We ran DFT (r2SCAN) on a neutral Si vacancy (V_Si) in SrZn2AlSi (space group I4mm) (25-atom supercell) and found that its density of electronic states g(E) within roughly 0.4 eV on either side of the Fermi level is 0.293 states/eV per atom. We ran HISS on As incorporated on the Sn sublattice (As_Sn) in NiAuSnSb (space group P3m1) (substituted fraction x = 1/9) and found that its density of electronic states g(E) within roughly 0.4 eV on either side of the Fermi level is 0.289 states/eV per atom. We ran DFT-LDA on Cu3Sn (space group P63/mmc) and found that its density of electronic states g(E) within roughly 0.4 eV on either side of the Fermi level is 0.256 states/eV per atom. When a neutral Mg vacancy (V_Mg) (site 2 of 4) in Mg3Pd (space group P63cm) (24-atom supercell) is calculated with MS-PBEl, the density of electronic states g(E) within roughly 0.4 eV on either side of the Fermi level is 0.433 states/eV per atom. We ran r²SCAN+rVV10 on VCo (space group Pm-3m) and found that its density of electronic states g(E) within roughly 0.4 eV on either side of the Fermi level is 0.676 states/eV per atom, its spin polarisation of the electronic states near the Fermi level is 71.23 % and its largest on-site spin moment is 1.539 μB. When N incorporated on the C sublattice (N_C) in Sn2Si7C (space group R3m) (substituted fraction x = 1/4) is calculated with hybrid DFT (HSE06), the density of electronic states g(E) within roughly 0.4 eV on either side of the Fermi level is 0.096 states/eV per atom. We ran optB88-vdW on a neutral Yb vacancy (V_Yb) in C15 YbFe2 (24-atom supercell) (remark: doubtful) and found that its density of electronic states g(E) within roughly 0.4 eV on either side of the Fermi level is 1.307 states/eV per atom. We ran DFT (r2SCAN) on Nb incorporated on the Ti sublattice (Nb_Ti) in TiSi (space group Cmmm) (substituted fraction x = 1/16) and found that its density of electronic states g(E) within roughly 0.4 eV on either side of the Fermi level is 0.551 states/eV per atom. We ran vdW-DF-cx on the (001) surface of TaIr (space group Pmma) (14.4 Å thick) and found that its density of electronic states g(E) within roughly 0.4 eV on either side of the Fermi level is 0.828 states/eV per atom. We ran r²SCAN+SOC on CaAgGa4 (space group C2/m) and found that its density of electronic states g(E) within roughly 0.4 eV on either side of the Fermi level is 0.324 states/eV per atom. We ran DFT-LDA on As substituting for P in InAl3N3P (space group P3m1) (1 in 4) and found that its density of electronic states g(E) within roughly 0.4 eV on either side of the Fermi level is 0.081 states/eV per atom. We ran DFT (r2SCAN) on As incorporated on the Sn sublattice (As_Sn) in Zr5GaSn3 (space group P63/mcm) (substituted fraction x = 1/12) and found that its density of electronic states g(E) within roughly 0.4 eV on either side of the Fermi level is 0.575 states/eV per atom. When BaPt4Al6 (space group P-6m2) is calculated with r²SCAN+SOC, the density of electronic states g(E) within roughly 0.4 eV on either side of the Fermi level is 0.346 states/eV per atom. When Co2AgAl (space group P-6m2) is calculated with DFT (r2SCAN), the density of electronic states g(E) within roughly 0.4 eV on either side of the Fermi level is 0.581 states/eV per atom and the spin polarisation of the electronic states near the Fermi level is -38.66 %. We ran DFT (PBEsol) on Ti incorporated on the Sc sublattice (Ti_Sc) (10-fold site) in Sc3FeSi3 (space group C2/m) (substituted fraction x = 1/18) and found that its density of electronic states g(E) within roughly 0.4 eV on either side of the Fermi level is 0.654 states/eV per atom. When a neutral Se antisite on the Te site (Se_Te) in TaWSe3Te (space group Imm2) (24-atom supercell) is calculated with r²SCAN+rVV10, the density of electronic states g(E) within roughly 0.4 eV on either side of the Fermi level is 0.399 states/eV per atom. We ran BEEF-vdW on a neutral Rh interstitial (Rh_i) in Sr2RhPt3Si4 (space group P-4m2) (30-atom supercell) and found that its density of electronic states g(E) within roughly 0.4 eV on either side of the Fermi level is 0.474 states/eV per atom. When Sc5AsSe5 (space group C2/m) is calculated with hybrid DFT (HSE06), the density of electronic states g(E) within roughly 0.4 eV on either side of the Fermi level is 0.273 states/eV per atom. When V6IrGa (space group Pm-3) is calculated with hybrid DFT (HSE06), the density of electronic states g(E) within roughly 0.4 eV on either side of the Fermi level is 0.632 states/eV per atom. We ran rVV10 on Mn incorporated on the Ti sublattice (Mn_Ti) in 1T-TiSe2 (substituted fraction x = 1/9) and found that its density of electronic states g(E) within roughly 0.4 eV on either side of the Fermi level is 0.403 states/eV per atom, its spin polarisation of the electronic states near the Fermi level is -1.80 %, its net magnetic moment of the simulation cell (spin only) is 2.846 μB and its largest on-site spin moment is 2.843 μB. When AgAu4In (space group C2) is calculated with DFT (r2SCAN), the density of electronic states g(E) within roughly 0.4 eV on either side of the Fermi level is 0.290 states/eV per atom and the formation energy referenced to the R32 phases of Ag5In and Au5In is -36.63 meV atom⁻¹. We ran HISS on Mg incorporated on the Mn sublattice (Mg_Mn) (next to 6 Al and 6 Mn) in gamma2-Mn5Al8 (substituted fraction x = 1/10) and found that its density of electronic states g(E) within roughly 0.4 eV on either side of the Fermi level is 0.350 states/eV per atom, its spin polarisation of the electronic states near the Fermi level is -24.73 % and its largest on-site spin moment is 3.896 μB. We ran vdW-DF3-opt1 on D022 NbAl3 (space group I4/mmm) and found that its density of electronic states g(E) within roughly 0.4 eV on either side of the Fermi level is 0.175 states/eV per atom. We ran DFT (r2SCAN) on a neutral Ge antisite on the Ag site (Ge_Ag) (site 2 of 2) in Pd12Ag3Ge (space group P4/mmm) (32-atom supercell) and found that its density of electronic states g(E) within roughly 0.4 eV on either side of the Fermi level is 0.746 states/eV per atom. We ran TASK on Y4AlS6 (space group C2) and found that its density of electronic states g(E) within roughly 0.4 eV on either side of the Fermi level is 0.385 states/eV per atom. When Ga incorporated on the Al sublattice (Ga_Al) in FeAlGe (space group P4/nmm) (substituted fraction x = 1/8) is calculated with GAM, the density of electronic states g(E) within roughly 0.4 eV on either side of the Fermi level is 0.695 states/eV per atom. We ran SOGGA on Sc incorporated on the Ir sublattice (Sc_Ir) in IrSn2 (space group Fm-3m) (substituted fraction x = 1/8) and found that its density of electronic states g(E) within roughly 0.4 eV on either side of the Fermi level is 0.478 states/eV per atom. We ran MS-B86bl on Sc incorporated on the Y sublattice (Sc_Y) in Mg3YPd4 (space group P4/mmm) (substituted fraction x = 1/4) and found that its density of electronic states g(E) within roughly 0.4 eV on either side of the Fermi level is 0.399 states/eV per atom. When Y2C electride is calculated with optPBE-vdW, the density of electronic states g(E) within roughly 0.4 eV on either side of the Fermi level is 0.812 states/eV per atom. When Cu incorporated on the Ru sublattice (Cu_Ru) in Ru3Pt (space group P63/mmc) (substituted fraction x = 1/18) is calculated with r²SCAN+SOC, the density of electronic states g(E) within roughly 0.4 eV on either side of the Fermi level is 1.052 states/eV per atom. When Au3CuIn (space group P21/c) is calculated with DFT (r2SCAN), the density of electronic states g(E) within roughly 0.4 eV on either side of the Fermi level is 0.268 states/eV per atom. We ran DFT (PBEsol) on La2GaSi3 (space group Fmmm) and found that its density of electronic states g(E) within roughly 0.4 eV on either side of the Fermi level is 0.591 states/eV per atom.